Calculated properties

1. InGaZnO₄ quenched into the amorphous state at 3 K ps⁻¹, Ga atom (bonded to 5 O; 2.31 Å from the defect) at an O vacancy holding two H (charge 0; as two H on metals; the missing O was bonded to 3 In and 1 Zn; nearest metals Zn at 1.9 Å, In at 2.2 Å, In at 2.2 Å, In at 2.3 Å and Ga at 3.1 Å): HSE06 on r²SCAN geometries (remark: such values missed their lab check; a learned potential made the glass) nuclear quadrupole coupling constant C_Q of ⁷¹Ga 18.9 MHz